{"compound": "In₃GaSe₂S₂", "space_group": "No. 160", "system": "substitutional bismuth on the selenium site (BiSe) (site 1 of 2), on 1 of 8 sublattice sites", "method": "LDA", "remark": "doubtful: the moment doesn't fit the electron count, so bands are partly filled on this k-mesh", "net spin moment of the cell [μB]": 0.554, "largest spin moment on one atom [μB]": 0.264}
{"compound": "CrF₃ (chromium trifluoride)", "space_group": "No. 167", "system": "substitutional sulfur on the fluorine site (SF), on 1 of 24 sublattice sites", "method": "GGA-PBE", "net spin moment of the cell [μB]": 23, "largest spin moment on one atom [μB]": 2.827}
{"compound": "tavorite LiHFePO₅", "system": "neutral oxygen-site vacancy (VO) (site 1 of 5), 36-atom supercell", "method": "optB88-vdW+U", "remark": "not the ground state", "net spin moment of the cell [μB]": 20, "largest spin moment on one atom [μB]": 4.353}
{"compound": "InGa₂P₃", "space_group": "No. 4", "system": "neutral indium-site vacancy (VIn), 24-atom supercell", "method": "HSE", "remark": "doubtful", "net spin moment of the cell [μB]": 0.500, "largest spin moment on one atom [μB]": 0.288}